DFT results

At the DD-RSH-CAM, as a correction to r2SCAN+rVV10 level, GeSiSe3(100) surface (P2_1/c) shows a DD-RSH-CAM ionization potential of the most stable surface of 5.88 eV and an electron affinity (EA) from the DD-RSH-CAM hybrid functional of 3.52 eV.
At the HSE06 level, Sn3GeO8 (Immm) shows a computed energy gap of 2.9 eV.
According to r2SCAN+rVV10, the (211) surface of YZrRu2 (P4/mmm) has a work function Φ of 3.4 eV.
According to r2SCAN+rVV10, ZrGaSe (P4/nmm) has a volumetric mass density of 6.92 g/cm³, an energy relative to competing phases of 22 meV/atom, an atomisation energy per atom of 5.01 eV atom⁻¹ and an electronic DOS g(E_F) of 0.49 per eV per atom.
At the r2SCAN+rVV10 level, In9Cu2Cs (P6/mmm) shows a total magnetic moment per atom of 0.0 μB/atom.
At the r2SCAN+rVV10 level, SnZnCu2Te2Se2 (Fmm2) shows a computed energy gap of 0.0 eV.
At the r2SCAN level, Cs2CeO3 (Cmc21) shows a shear modulus G of 14 GPa and an E of 37 GPa.
According to r2SCAN, Pd2Mn (Pnma) has a shear modulus G of 61 GPa and an E of 161 GPa.
At the HSE06 level, ZrSmF7 (P2_1) (remark: 4f levels left out) shows a computed energy gap of 8.4 eV.
At the r2SCAN+U level, Ti2Gd2O7 (Fd-3m) shows a shear modulus G of 107 GPa and an E of 273 GPa.
At the r2SCAN level, Hf4DyN6 (C2/m) shows a bulk modulus K of 209 GPa.
According to HSE06, SrGeTeO6 (P312) has a computed minimum direct band gap of 5.32 eV and a computed band gap with SOC of 5.14 eV.
According to r2SCAN+rVV10, SnLiBr3(11-20) surface (R3c) has a surface energy of 0.2 J m-2.
At the r2SCAN level, Y3Si6N11 (P4bm) shows a total magnetic moment per atom of 0.0 μB/atom.
At the the study of a defect (r2SCAN+rVV10, against HSE06's band edges) level, aluminum in an interstitial position in In3CuAs2Se2 (P-4m2) shows an E_form (mid-gap Fermi level, growth conditions favoring the defect) of 2.42 eV and an energy to form the interstitial from its elemental reservoir at a mid-gap Fermi level of 1.15 eV.
At the r2SCAN level, Zn5Ni6Ti(20-1) surface (P2/m) (NSP calculation) shows a work function Φ of 4.8 eV.